Simulation summary

(3NH<sub>2</sub> + NH<sub>3</sub>)/GaN(0001) with one adsorbate on each top-layer Ga, surface Ga atom (bonded to 4 N; 1.9 Å below the surface's top heavy atom; one of 12 alike) / r2SCAN ΔSCF on r2SCAN+rVV10 geometries (remark: its lab check passed, but had no case like this; the slab has an unscreened polarization field; its calibration, in a metal, may not carry over) / vacuum-referenced Ga 2p3/2 core-level binding energy calibrated against one experimental peak 1120.85 eV
amorphous InGaZnO<sub>4</sub> bearing 6.9 OH groups per square nanometer, surface Ga atom (bonded to 4 O, and to O of the adsorbate; 2.4 Å below the adsorbate-free surface's top heavy atom) beside intact adsorbed acetic acid, θ = 0.86 nm⁻² / r2SCAN ΔSCF on r2SCAN+rVV10 geometries (remark: its lab check passed, but had no case like this; one small patch, and a learned potential made the glass; the surface is metastable, as it has a lower form; its calibration, in a metal, may not carry over) / binding energy E<sub>b</sub> of the gallium 2p3/2 level with respect to the vacuum level of the surface without adsorbates (calibrated to one measured line) 1122.33 eV
clean β-Ga<sub>2</sub>O<sub>3</sub>(010) surface, surface Ga atom (bonded to 4 O; 0.7 Å below the adsorbate-free surface's top heavy atom) beside reacted EtSH (split into C2H5S (on Ga) and H (on O)), θ = 0.73 nm⁻² / PBEsol ΔSCF on r2SCAN+rVV10 geometries (remark: its lab check passed, but had no case like this; the surface is metastable, as it has a lower form; its calibration, in a metal, may not carry over; other products may be lower) / binding energy E<sub>b</sub> of the gallium 2p3/2 level with respect to the vacuum level of the surface without adsorbates (calibrated to one measured line) 1123.83 eV
pristine GaAs (110) facet, surface Ga atom (bonded to 3 As, and to N of the adsorbate; 0.4 Å below the adsorbate-free surface's top heavy atom) beside intact adsorbed pyridine, θ = 0.74 nm⁻² / r2SCAN ΔSCF on r2SCAN+rVV10 geometries (remark: its lab check passed, but had no case like this; its calibration, in a metal, may not carry over) / binding energy E<sub>b</sub> of the gallium 2p3/2 level with respect to the vacuum level of the surface without adsorbates (calibrated to one measured line) 1121.90 eV